BaSi₆ (Im3̄m) was studied in r2SCAN, where its reflectivity (450 nm) equals 44 %, its reflectivity (550 nm) equals 34 %, its reflectivity (633 nm) equals 26 % and its reflectivity (650 nm) equals 24 %.
Within r2SCAN, MgNiSi (Pnma) is found to have a reflectivity (450 nm) of 42 %, a reflectivity (550 nm) of 51 %, a reflectivity (633 nm) of 59 % and a reflectivity (650 nm) of 60 %.
Within r2SCAN, In₂Ga₄Bi (P2/m) is found to have a reflectivity (450 nm) of 87 %, a reflectivity (550 nm) of 87 %, a reflectivity (633 nm) of 87 % and a reflectivity (650 nm) of 86 %.
Within r2SCAN, Ca₃Mg₄In₄ (Immm) is found to have a reflectivity (450 nm) of 65 %, a reflectivity (550 nm) of 68 %, a reflectivity (633 nm) of 63 % and a reflectivity (650 nm) of 62 %.
Dy₅NiPb₃ (P6₃/mcm) was studied in r2SCAN, where its reflectivity (450 nm) equals 52 %, its reflectivity (550 nm) equals 44 %, its reflectivity (633 nm) equals 49 % and its reflectivity (650 nm) equals 49 %.
Within r2SCAN, HfNi4Al3 (R-3m) is found to have a reflectivity (450 nm) of 44 %, a reflectivity (550 nm) of 47 %, a reflectivity (633 nm) of 49 % and a reflectivity (650 nm) of 50 %.
RuPd₈ (I4/mmm) was studied in r2SCAN, where its reflectivity (450 nm) equals 69 %, its reflectivity (550 nm) equals 71 %, its reflectivity (633 nm) equals 73 % and its reflectivity (650 nm) equals 74 %.
Ag₈In (I4/mmm) was studied in r2SCAN, where its reflectivity (450 nm) equals 68 %, its reflectivity (550 nm) equals 90 %, its reflectivity (633 nm) equals 93 % and its reflectivity (650 nm) equals 94 %.
Within r2SCAN, Ni₂CuGa (Fm3̄m) is found to have a reflectivity (450 nm) of 46 %, a reflectivity (550 nm) of 53 %, a reflectivity (633 nm) of 57 % and a reflectivity (650 nm) of 57 %.
Within r2SCAN, Ti₆Sn₂Sb (P6̄2m) is found to have a reflectivity (450 nm) of 50 %, a reflectivity (550 nm) of 45 %, a reflectivity (633 nm) of 48 % and a reflectivity (650 nm) of 51 %.
Within r2SCAN, Mg₂Ni₃In₂ (R3m) is found to have a reflectivity (450 nm) of 37 %, a reflectivity (550 nm) of 46 %, a reflectivity (633 nm) of 60 % and a reflectivity (650 nm) of 63 %.
Mg₃Ir₄Al₇ (C2/m) was studied in r2SCAN, where its reflectivity (450 nm) equals 40 %, its reflectivity (550 nm) equals 41 %, its reflectivity (633 nm) equals 46 % and its reflectivity (650 nm) equals 49 %.